Calculated properties

When body-centered cubic Li (r2SCAN-relaxed structure) is calculated with LAK, the ballistic conductance per unit area across the (001) plane is 0.775 ×10¹⁵ S/m², the ballistic conductance per unit area across the (110) plane is 0.769 ×10¹⁵ S/m² and the ballistic conductance per unit area across the (111) plane is 0.793 ×10¹⁵ S/m².
We ran r2SCAN+SOC on ZrTe in P-6m2 (r2SCAN structure) (remark: its Fermi surface is small, so slight doping could change this greatly) and found that its ballistic conductance per unit area across the (0001) plane is 0.0460 ×10¹⁵ S/m², its ballistic conductance per unit area across the (10-10) plane is 0.0364 ×10¹⁵ S/m², its ballistic conductance per unit area across the (11-20) plane is 0.0367 ×10¹⁵ S/m² and its ballistic conductance per unit area across the (10-11) plane is 0.0449 ×10¹⁵ S/m².
When BaPdSn3 in I4mm (r2SCAN-relaxed structure) is calculated with PBEsol, the ballistic conductance per unit area across the (001) plane is 0.309 ×10¹⁵ S/m², the ballistic conductance per unit area across the (100) plane is 0.414 ×10¹⁵ S/m², the ballistic conductance per unit area across the (110) plane is 0.410 ×10¹⁵ S/m², the ballistic conductance per unit area across the (101) plane is 0.408 ×10¹⁵ S/m² and the ballistic conductance per unit area across the (111) plane is 0.406 ×10¹⁵ S/m².
When V3PN in Cmcm is calculated with TASK (remark: not checked against measurements), the ballistic conductance per unit area across the (111) plane is 0.704 ×10¹⁵ S/m² and the average Sharvin conductance per unit area over all plane orientations is 0.649 ×10¹⁵ S/m².
We ran r2SCAN on RhZn in Pm-3m (r2SCAN structure) and found that its ballistic conductance per unit area across the (001) plane is 1.05 ×10¹⁵ S/m², its ballistic conductance per unit area across the (110) plane is 1.01 ×10¹⁵ S/m² and its ballistic conductance per unit area across the (111) plane is 1.01 ×10¹⁵ S/m².
When C14 Laves phase KAu2 in P63/mmc (r2SCAN structure) is calculated with LAK, the ballistic conductance per unit area across the (0001) plane is 0.302 ×10¹⁵ S/m², the ballistic conductance per unit area across the (10-10) plane is 0.337 ×10¹⁵ S/m², the ballistic conductance per unit area across the (11-20) plane is 0.352 ×10¹⁵ S/m² and the ballistic conductance per unit area across the (10-11) plane is 0.381 ×10¹⁵ S/m².
When Y2Cu2In in P4/mbm (r2SCAN-relaxed structure) is calculated with r2SCAN, the ballistic conductance per unit area across the (001) plane is 0.652 ×10¹⁵ S/m², the ballistic conductance per unit area across the (100) plane is 0.458 ×10¹⁵ S/m², the ballistic conductance per unit area across the (110) plane is 0.438 ×10¹⁵ S/m², the ballistic conductance per unit area across the (101) plane is 0.665 ×10¹⁵ S/m² and the ballistic conductance per unit area across the (111) plane is 0.651 ×10¹⁵ S/m².
We ran r2SCAN+SOC on LiLaSn2 in Cmcm (DFT-r2SCAN optimised structure, c_0 < a_0 < b_0) and found that its ballistic conductance per unit area across the (111) plane is 0.249 ×10¹⁵ S/m².
We ran PBEsol on K2Mg5Sn3 in I4/mmm (r2SCAN-relaxed structure) and found that its ballistic conductance per unit area across the (001) plane is 0.0291 ×10¹⁵ S/m², its ballistic conductance per unit area across the (100) plane is 0.196 ×10¹⁵ S/m², its ballistic conductance per unit area across the (110) plane is 0.206 ×10¹⁵ S/m², its ballistic conductance per unit area across the (101) plane is 0.192 ×10¹⁵ S/m² and its ballistic conductance per unit area across the (111) plane is 0.204 ×10¹⁵ S/m².
When Y5Ge4 in Cmce (relaxed using the r2SCAN functional, b the shortest axis and a the longest) is calculated with LAK, the ballistic conductance per unit area across the (001) plane is 0.263 ×10¹⁵ S/m², the ballistic conductance per unit area across the (100) plane is 0.0605 ×10¹⁵ S/m², the ballistic conductance per unit area across the (010) plane is 0.261 ×10¹⁵ S/m², the ballistic conductance per unit area across the (110) plane is 0.232 ×10¹⁵ S/m², the ballistic conductance per unit area across the (101) plane is 0.237 ×10¹⁵ S/m² and the ballistic conductance per unit area across the (011) plane is 0.270 ×10¹⁵ S/m².
When Heusler Ni2ZrIn (r2SCAN-relaxed structure) is calculated with r2SCAN, the ballistic conductance per unit area across the (001) plane is 0.644 ×10¹⁵ S/m², the ballistic conductance per unit area across the (110) plane is 0.700 ×10¹⁵ S/m² and the ballistic conductance per unit area across the (111) plane is 0.752 ×10¹⁵ S/m².
When SrZn5 in Pnma (relaxed using the r2SCAN functional, b the shortest axis and a the longest) is calculated with PBEsol, the ballistic conductance per unit area across the (111) plane is 0.400 ×10¹⁵ S/m².
We ran r2SCAN+SOC on ReGa3 in P4_2/mnm (r2SCAN-relaxed structure) and found that its ballistic conductance per unit area across the (001) plane is 0.178 ×10¹⁵ S/m², its ballistic conductance per unit area across the (100) plane is 0.188 ×10¹⁵ S/m², its ballistic conductance per unit area across the (110) plane is 0.175 ×10¹⁵ S/m², its ballistic conductance per unit area across the (101) plane is 0.189 ×10¹⁵ S/m² and its ballistic conductance per unit area across the (111) plane is 0.188 ×10¹⁵ S/m².
We ran PBEsol on pyrite-type RhSe2 in Pa-3 (r2SCAN-relaxed structure) and found that its ballistic conductance per unit area across the (001) plane is 0.592 ×10¹⁵ S/m², its ballistic conductance per unit area across the (110) plane is 0.611 ×10¹⁵ S/m² and its ballistic conductance per unit area across the (111) plane is 0.614 ×10¹⁵ S/m².
When Na2PdH2 in I4/mmm (r2SCAN structure) is calculated with PBEsol, the ballistic conductance per unit area across the (001) plane is 0.0372 ×10¹⁵ S/m², the ballistic conductance per unit area across the (100) plane is 0.172 ×10¹⁵ S/m², the ballistic conductance per unit area across the (110) plane is 0.178 ×10¹⁵ S/m², the ballistic conductance per unit area across the (101) plane is 0.165 ×10¹⁵ S/m² and the ballistic conductance per unit area across the (111) plane is 0.174 ×10¹⁵ S/m².
We ran r2SCAN+SOC on YPdZn in Pnma (r2SCAN structure, axes b < a < c) and found that its ballistic conductance per unit area across the (001) plane is 0.276 ×10¹⁵ S/m², its ballistic conductance per unit area across the (100) plane is 0.436 ×10¹⁵ S/m², its ballistic conductance per unit area across the (010) plane is 0.594 ×10¹⁵ S/m², its ballistic conductance per unit area across the (110) plane is 0.597 ×10¹⁵ S/m², its ballistic conductance per unit area across the (101) plane is 0.378 ×10¹⁵ S/m² and its ballistic conductance per unit area across the (011) plane is 0.542 ×10¹⁵ S/m².
When LaTe3 in Cmcm (structure optimized with r2SCAN, axes chosen so that b > c > a) is calculated with LAK (remark: without dispersion, so weakly bound layers or chains may lie too far apart), the ballistic conductance per unit area across the (001) plane is 0.462 ×10¹⁵ S/m², the ballistic conductance per unit area across the (100) plane is 0.462 ×10¹⁵ S/m², the ballistic conductance per unit area across the (010) plane is 0.0213 ×10¹⁵ S/m², the ballistic conductance per unit area across the (110) plane is 0.456 ×10¹⁵ S/m², the ballistic conductance per unit area across the (101) plane is 0.383 ×10¹⁵ S/m² and the ballistic conductance per unit area across the (011) plane is 0.456 ×10¹⁵ S/m².
When YPtSi in Pnma (at the r2SCAN equilibrium geometry, lattice constants ordered b < a < c) is calculated with HSE06, the ballistic conductance per unit area across the (001) plane is 0.358 ×10¹⁵ S/m², the ballistic conductance per unit area across the (100) plane is 0.378 ×10¹⁵ S/m², the ballistic conductance per unit area across the (010) plane is 0.579 ×10¹⁵ S/m², the ballistic conductance per unit area across the (110) plane is 0.529 ×10¹⁵ S/m², the ballistic conductance per unit area across the (101) plane is 0.368 ×10¹⁵ S/m² and the ballistic conductance per unit area across the (011) plane is 0.544 ×10¹⁵ S/m².
When PtIn2 in Fm-3m (r2SCAN structure) is calculated with r2SCAN, the ballistic conductance per unit area across the (001) plane is 0.798 ×10¹⁵ S/m², the ballistic conductance per unit area across the (110) plane is 0.764 ×10¹⁵ S/m² and the ballistic conductance per unit area across the (111) plane is 0.803 ×10¹⁵ S/m².
When L12 TiRh3 is calculated with PBEsol (remark: not checked against measurements), the ballistic conductance per unit area across the (001) plane is 1.10 ×10¹⁵ S/m², the ballistic conductance per unit area across the (110) plane is 1.08 ×10¹⁵ S/m², the ballistic conductance per unit area across the (111) plane is 1.09 ×10¹⁵ S/m² and the average Sharvin conductance per unit area over all plane orientations is 1.09 ×10¹⁵ S/m².
We ran r2SCAN+SOC on Li2AgSn in F-43m (r2SCAN structure) and found that its ballistic conductance per unit area across the (001) plane is 0.600 ×10¹⁵ S/m², its ballistic conductance per unit area across the (110) plane is 0.601 ×10¹⁵ S/m² and its ballistic conductance per unit area across the (111) plane is 0.617 ×10¹⁵ S/m².
We ran PBEsol on SrAl2 in Imma (r2SCAN structure, axes a < c < b) and found that its ballistic conductance per unit area across the (111) plane is 0.208 ×10¹⁵ S/m².
When L12 LuPt3 in Pm-3m (r2SCAN structure) is calculated with r2SCAN, the ballistic conductance per unit area across the (001) plane is 0.699 ×10¹⁵ S/m², the ballistic conductance per unit area across the (110) plane is 0.715 ×10¹⁵ S/m² and the ballistic conductance per unit area across the (111) plane is 0.747 ×10¹⁵ S/m².
When ZrTiAs in I4/mmm (r2SCAN-relaxed structure) is calculated with HSE06, the ballistic conductance per unit area across the (001) plane is 0.232 ×10¹⁵ S/m², the ballistic conductance per unit area across the (100) plane is 0.564 ×10¹⁵ S/m², the ballistic conductance per unit area across the (110) plane is 0.498 ×10¹⁵ S/m², the ballistic conductance per unit area across the (101) plane is 0.551 ×10¹⁵ S/m² and the ballistic conductance per unit area across the (111) plane is 0.495 ×10¹⁵ S/m².